First-principles data

MACE-MPA-0 (machine-learned potential) run on Y2ScAlO6 (No. 14), (010) face, 5.5 Å slab finished: surface energy = 1.2 J/m²
HSE run on Ru3Ga2Al (Cmmm), (010) surface, 12.7 Å film (remark: doubtful: it includes the strain energy of another functional's geometry) finished: surface energy = 2.0 J/m²
LDA run on MgRuIn2 (Cmcm), (110) surface, 9.7 Å film (remark: doubtful: it includes the strain energy of another functional's geometry) finished: surface energy = 1.4 J/m²
vdW-DF3-opt1 run on Ti6Ir5 (No. 65), (010) face, 19.0 Å slab (remark: doubtful: it includes the strain energy of another functional's geometry) finished: surface energy = 2.2 J/m²
HSE12s run on Sc5SnTe5 (No. 12), (100) face, 18.4 Å slab (remark: doubtful: it includes the strain energy of another functional's geometry) finished: surface energy = 1.0 J/m²
r2SCAN+SOC run on Hf2Zn2Ga (No. 65), (110) face, 12.0 Å slab finished: surface energy = 2.2 J/m²
r2SCAN+SOC run on Au6Ag2In (No. 12), (001) face, 8.2 Å slab (remark: doubtful: it includes the strain energy of another functional's geometry) finished: surface energy = 1.2 J/m²
SevenNet-0 (machine-learned potential) run on Rb2SrSnTe4 (No. 121), (001) face, 19.9 Å slab finished: surface energy = 0.3 J/m²
PET-OMat-S (machine-learned potential) run on YMn2B2 (No. 139), (100) face, 6.9 Å slab finished: surface energy = 2.1 J/m²
GGA-PBEsol run on La5YIn6 (Immm), (001) surface, 8.2 Å film finished: surface energy = 0.9 J/m²
LDA run on BaCaLa (No. 129), (100) face, 9.8 Å slab (remark: doubtful: it includes the strain energy of another functional's geometry) finished: surface energy = 0.6 J/m²
GGA-PBEsol run on TiCoNiGa (No. 216), (110) face, 6.1 Å slab finished: surface energy = 2.0 J/m²